First-principles data

AlGaInN<sub>3</sub> (space group P3m1, #156), uniaxial strain ∥ [11-20]: +2.4%; PBEsol; directionally averaged hole effective mass (harmonic mean): 0.542 m_0; E(ε) − E(0): 4.771 meV atom⁻¹; stress along the uniaxial loading direction (positive for tension): 5.188 GPa
GaLiC (space group P6<sub>3</sub>/mmc, #194); MS2; directionally averaged hole effective mass (harmonic mean): 0.317 m_0; arithmetic mean of the Voigt and Reuss shear moduli: 42.73 GPa; Hill Young's modulus E<sub>H</sub>: 108.8 GPa; elastic constant C<sub>11</sub>: 277.6 GPa; elastic constant C<sub>12</sub>: 169.9 GPa
Al<sub>6</sub>GaInN<sub>8</sub> (space group Pm, #6); PBEsol; directionally averaged hole effective mass (harmonic mean): 0.890 m_0
GaInO<sub>3</sub> (space group Cm, #8); PBE+D4 (remark: doubtful); directionally averaged hole effective mass (harmonic mean): 1.799 m_0
BaFCl (space group P4/nmm, #129); LDA; directionally averaged hole effective mass (harmonic mean): 1.374 m_0
NbLaBa<sub>2</sub>S<sub>6</sub> (space group C2/m, #12), biaxial ε<sub>∥</sub> = -0.8%, (001) plane; WC (remark: doubtful); directionally averaged hole effective mass (harmonic mean): 1.461 m_0
HfAl<sub>2</sub>CaO<sub>6</sub> (space group Imm2, #44), external pressure of 12 GPa; PBE; directionally averaged hole effective mass (harmonic mean): 1.157 m_0
Na<sub>6</sub>SbAsO<sub>8</sub> (space group P23, #195); SCAN; directionally averaged hole effective mass (harmonic mean): 4.142 m_0